First-principles data

## TaMoN (P4/nmm, No. 129)
r2SCAN results
Ta 5d PDOS per atom integrated over occupied states: 3.4
barycentre of the filled part of the Ta 5d band referenced to the Fermi energy: -4.20 eV
Mo 4d PDOS per atom integrated over occupied states: 5.1
barycentre of the filled part of the Mo 4d band referenced to the Fermi energy: -2.84 eV
N 2p PDOS per atom integrated over occupied states: 4.2
barycentre of the filled part of the N 2p band referenced to the Fermi energy: -6.25 eV

## LaMg2GeSi (I4mm, No. 107)
r2SCAN results
La 5d PDOS per atom integrated over occupied states: 2.4
barycentre of the filled part of the La 5d band referenced to the Fermi energy: -2.15 eV
La 4f PDOS per atom integrated over occupied states: 0.2
barycentre of the filled part of the La 4f band referenced to the Fermi energy: -1.43 eV
Ge 4s PDOS per atom integrated over occupied states: 1.5
barycentre of the filled part of the Ge 4s band referenced to the Fermi energy: -8.71 eV

## C6H12BO4N2Br (P1)
r²SCAN+rVV10 results
C 2p PDOS per atom integrated over occupied states: 2.6
VBM-referenced center of mass of the occupied C 2p partial DOS: -5.08 eV
H 1s PDOS per atom integrated over occupied states: 0.6
VBM-referenced center of mass of the occupied H 1s partial DOS: -5.57 eV
B 2p PDOS per atom integrated over occupied states: 1.1
VBM-referenced center of mass of the occupied B 2p partial DOS: -6.74 eV

## Y8SnAs3Te4 (R-3m, No. 166)
r²SCAN+rVV10 results
Y 4d PDOS per atom integrated over occupied states: 2.1
Sn 5s PDOS per atom integrated over occupied states: 1.3
barycentre of the filled part of the Sn 5s band referenced to the Fermi energy: -7.73 eV
Sn 5p PDOS per atom integrated over occupied states: 3.2
barycentre of the filled part of the Sn 5p band referenced to the Fermi energy: -1.94 eV
As 4s PDOS per atom integrated over occupied states: 1.5

## Hg3GeS2F6 (P-3m1, No. 164)
r²SCAN+rVV10 results
Hg 5d PDOS per atom integrated over occupied states: 9.9
VBM-referenced center of mass of the occupied Hg 5d partial DOS: -4.78 eV
Ge 4s PDOS per atom integrated over occupied states: 0.5
VBM-referenced center of mass of the occupied Ge 4s partial DOS: -6.80 eV
Ge 4p PDOS per atom integrated over occupied states: 0.7
VBM-referenced center of mass of the occupied Ge 4p partial DOS: -3.70 eV

## CuPO3F·2H2O (P21/c, No. 14)
r²SCAN+U+rVV10 results
Cu 3d PDOS per atom integrated over occupied states: 9.2
VBM-referenced center of mass of the occupied Cu 3d partial DOS: -2.99 eV
H 1s PDOS per atom integrated over occupied states: 0.4
VBM-referenced center of mass of the occupied H 1s partial DOS: -7.00 eV
P 3p PDOS per atom integrated over occupied states: 1.0
VBM-referenced center of mass of the occupied P 3p partial DOS: -5.39 eV

## ZrTiMo (Imma, No. 74)
r2SCAN results
Zr 4d PDOS per atom integrated over occupied states: 3.1
barycentre of the filled part of the Zr 4d band referenced to the Fermi energy: -1.18 eV
Ti 3d PDOS per atom integrated over occupied states: 2.8
barycentre of the filled part of the Ti 3d band referenced to the Fermi energy: -1.19 eV
Mo 4d PDOS per atom integrated over occupied states: 5.5
barycentre of the filled part of the Mo 4d band referenced to the Fermi energy: -1.74 eV

## MnNi3Zn2 (P4/mmm, No. 123)
r2SCAN results
Mn 3d PDOS per atom integrated over occupied states: 5.7
barycentre of the filled part of the Mn 3d band referenced to the Fermi energy: -2.85 eV
Ni 3d PDOS per atom integrated over occupied states: 9.0
barycentre of the filled part of the Ni 3d band referenced to the Fermi energy: -2.19 eV
Zn 3d PDOS per atom integrated over occupied states: 10
barycentre of the filled part of the Zn 3d band referenced to the Fermi energy: -7.45 eV